HSE06 (relaxed in HSE06) gives N occupying the oxygen site in amorphous 4:2:3 In-Ga-Zn oxide (EF = EC, μ = ½E(N2) and ½E(O2), site with original d(O–Ga) = 1.80 Å, d(O–Zn) = 1.89 Å, d(O–In) = 2.14 Å) (remark: a learned potential made the glass; not checked against measurements, and a related check on crystals missed; one site in one model) an E_f (q = +1) of 5.64 eV, an E_f (q = 0) of 4.85 eV and an E_f (q = -1) of 3.80 eV. rev-vdW-DF2 predicts that the CHCHCCHCHC adsorbate on (021)-oriented C49 TiSi2 terminated by its Si plane (lattice constants a < c < b) (remark: this method missed its lab check; the surface itself rearranges) has a formation energy relative to CH4(g) and H2(g) of 6.06 eV.